DFT results

Task: estimate the r2SCAN result for a β′-molybdenum trioxide(001) slab (on: anion).
Answer: anion-site hydrogen adsorption energy ΔE_ads -0.70 eV